[rev-vdW-DF2] reaction Cu(hfac)* → Cu* + hfac* on Al/Cu-terminated θ-CuAl2(101), hfac: hexafluoroacetylacetonate (remark: this method missed its lab check; the saddle has no imaginary mode on a rigid slab; the surface itself rearranges; the barrier may be far too high, as the path may not begin at the reactant's lowest pose): forward activation barrier from the adsorbed reactant = 0.52 eV
[rev-vdW-DF2] SiHCl3 adsorbate on Si-terminated CoSi2(111) bearing 5.4 Co atoms nm⁻², 1.12 nm² cell (remark: it may split as it lands): Bader charge on the adsorbate (net) = -0.06 e, adsorbate-induced work function change = -1.01 eV, highest harmonic vibrational frequency of the adsorbate = 2207 1/cm
[DLPNO-CCSD(T)/CBS//B3LYP-D4 plus ωB97M-V/SMD solvation] the aqueous reaction H2O + Ga(OH)2(OGaCl2(H2O))(H2O) → GaCl2(OH)(H2O) + Ga(OH)3(H2O), undissociated molecules at 1 mol/L in pure water, no explicit solvent (remark: checked against only a few measurements): Δ_rG(25 °C) = 35.6 kJ/mol
[DFT (r2SCAN)] amorphous In-Ga oxide (In:Ga = 2:1), O atom (bonded to 3 In and 1 Ga; 3.09 Å from the defect) (the lower in shift of 2 such) at an O vacancy holding one H (charge +1; as H on metal; the missing O was bonded to 2 In and 1 Ga; nearest metals Ga at 1.9 Å, In at 2.1 Å, In at 2.7 Å, In at 3.3 Å and In at 3.5 Å) (remark: not checked against measurements; a learned potential made the glass; without the cell's charged background, about 0.2 eV higher per unit of positive charge; with the core hole its sign may differ): O 1s binding energy shift without final-state effects, relative to the O average in the defect-free film = 0.18 eV, initial-state oxygen 1s core-electron binding energy minus that of the same atom without the defect = 0.04 eV